When Mo3(PO4)4 (space group P21/c) is calculated with r2SCAN+U, the valence band effective density of states Nv at 300 K is 1.5e+20 cm^-3, the separation of the two highest valence bands in the VBM spin channel is 0.00 eV and the depth of the opposite-spin valence-band top below the VBM is 1.65 eV.
We ran r2SCAN+rVV10 on CsEuVS4 (space group P21/m) and found that its valence band effective density of states Nv at 300 K is 1.5e+21 cm^-3, its separation of the two highest valence bands in the VBM spin channel is 0.00 eV and its depth of the opposite-spin valence-band top below the VBM is 1.50 eV.
We ran r2SCAN+rVV10 on C14H14CuN2O6 (space group P-1) and found that its valence band effective density of states Nv at 300 K is 2.6e+20 cm^-3, its separation of the two highest valence bands in the VBM spin channel is 0.38 eV and its depth of the opposite-spin valence-band top below the VBM is 0.38 eV.
We ran DFT (r2SCAN) on SrRhF6 (space group R-3) and found that its valence band effective density of states Nv at 300 K is 6.7e+20 cm^-3, its separation of the two highest valence bands in the VBM spin channel is 0.03 eV and its depth of the opposite-spin valence-band top below the VBM is 0.28 eV.
We ran DFT (r2SCAN) on AcCrPuO6 (space group P-31c) and found that its valence band effective density of states Nv at 300 K is 3.4e+20 cm^-3, its separation of the two highest valence bands in the VBM spin channel is 0.00 eV and its depth of the opposite-spin valence-band top below the VBM is 1.36 eV.
When RbGeVSe3 (space group P21/m) is calculated with r2SCAN+rVV10, the valence band effective density of states Nv at 300 K is 3.4e+19 cm^-3, the separation of the two highest valence bands in the VBM spin channel is 0.50 eV and the depth of the opposite-spin valence-band top below the VBM is 0.15 eV.
When MnCr2TiO6 (space group R3) is calculated with r2SCAN+U, the valence band effective density of states Nv at 300 K is 3.2e+20 cm^-3, the separation of the two highest valence bands in the VBM spin channel is 0.16 eV and the depth of the opposite-spin valence-band top below the VBM is 0.50 eV.
When Rb3LiU3S8 (space group R-3m) is calculated with r2SCAN+rVV10, the valence band effective density of states Nv at 300 K is 5.8e+20 cm^-3, the separation of the two highest valence bands in the VBM spin channel is 0.00 eV and the depth of the opposite-spin valence-band top below the VBM is 1.43 eV.
We ran r2SCAN+rVV10 on (O2)AuF6 (space group P-1) and found that its valence band effective density of states Nv at 300 K is 2.9e+20 cm^-3, its separation of the two highest valence bands in the VBM spin channel is 0.14 eV and its depth of the opposite-spin valence-band top below the VBM is 0.03 eV.
When NaPbVF6 (space group P-31c) is calculated with r2SCAN+U, the valence band effective density of states Nv at 300 K is 2.1e+20 cm^-3, the separation of the two highest valence bands in the VBM spin channel is 0.02 eV and the depth of the opposite-spin valence-band top below the VBM is 2.11 eV.
When C28H46Ni (space group P-1) is calculated with r2SCAN+rVV10, the valence band effective density of states Nv at 300 K is 4.1e+20 cm^-3, the separation of the two highest valence bands in the VBM spin channel is 0.10 eV and the depth of the opposite-spin valence-band top below the VBM is 1.56 eV.
We ran r2SCAN+U on SrYCr2O8 (space group F222) and found that its valence band effective density of states Nv at 300 K is 1e+21 cm^-3, its separation of the two highest valence bands in the VBM spin channel is 2.16 eV and its depth of the opposite-spin valence-band top below the VBM is 2.15 eV.
We ran r2SCAN+U on Li2CdMoF8 (space group C2/m) and found that its valence band effective density of states Nv at 300 K is 4.9e+20 cm^-3, its separation of the two highest valence bands in the VBM spin channel is 0.45 eV and its depth of the opposite-spin valence-band top below the VBM is 1.56 eV.
We ran DFT (r2SCAN) on Gd2Te4SO14 (space group P-1) and found that its valence band effective density of states Nv at 300 K is 5.3e+20 cm^-3, its separation of the two highest valence bands in the VBM spin channel is 0.00 eV and its depth of the opposite-spin valence-band top below the VBM is 0.02 eV.
We ran r2SCAN+rVV10 on PuCl6 (space group R-3) and found that its valence band effective density of states Nv at 300 K is 4.9e+20 cm^-3, its separation of the two highest valence bands in the VBM spin channel is 0.27 eV and its depth of the opposite-spin valence-band top below the VBM is 0.49 eV.
We ran r2SCAN+U on KMnF6 (space group P-1) and found that its valence band effective density of states Nv at 300 K is 6.2e+20 cm^-3, its separation of the two highest valence bands in the VBM spin channel is 0.10 eV and its depth of the opposite-spin valence-band top below the VBM is 0.33 eV.
We ran r2SCAN+U+rVV10 on Cs2MoI4Cl2 (space group P-1) and found that its valence band effective density of states Nv at 300 K is 1.8e+20 cm^-3, its separation of the two highest valence bands in the VBM spin channel is 0.21 eV and its depth of the opposite-spin valence-band top below the VBM is 0.06 eV.
We ran DFT (r2SCAN) on AgCrSe2 (space group P-3m1) and found that its valence band effective density of states Nv at 300 K is 4e+19 cm^-3, its separation of the two highest valence bands in the VBM spin channel is 0.00 eV and its depth of the opposite-spin valence-band top below the VBM is 0.09 eV.
When NaCrSe2 (space group R-3m) is calculated with DFT (r2SCAN), the valence band effective density of states Nv at 300 K is 9.7e+19 cm^-3, the separation of the two highest valence bands in the VBM spin channel is 0.00 eV and the depth of the opposite-spin valence-band top below the VBM is 0.10 eV.
When K6InF12 (space group R-3) is calculated with DFT (r2SCAN), the valence band effective density of states Nv at 300 K is 2.7e+21 cm^-3, the separation of the two highest valence bands in the VBM spin channel is 0.00 eV and the depth of the opposite-spin valence-band top below the VBM is 0.00 eV.
We ran r2SCAN+U on Ba4GdCo3O12 (space group Cm) and found that its valence band effective density of states Nv at 300 K is 3.2e+20 cm^-3, its separation of the two highest valence bands in the VBM spin channel is 0.14 eV and its depth of the opposite-spin valence-band top below the VBM is 0.15 eV.
We ran DFT (r2SCAN) on Tl3U2VS6 (space group C2/m) and found that its valence band effective density of states Nv at 300 K is 2.7e+19 cm^-3, its separation of the two highest valence bands in the VBM spin channel is 0.28 eV and its depth of the opposite-spin valence-band top below the VBM is 1.65 eV.
When Na2Ni(SeO4)2 (space group P-1) is calculated with r2SCAN+U, the valence band effective density of states Nv at 300 K is 6.7e+20 cm^-3, the separation of the two highest valence bands in the VBM spin channel is 0.40 eV and the depth of the opposite-spin valence-band top below the VBM is 0.26 eV.
When C12H22Co5O14 (space group P-1) is calculated with r2SCAN+rVV10, the valence band effective density of states Nv at 300 K is 8.1e+20 cm^-3, the separation of the two highest valence bands in the VBM spin channel is 0.01 eV and the depth of the opposite-spin valence-band top below the VBM is 0.09 eV.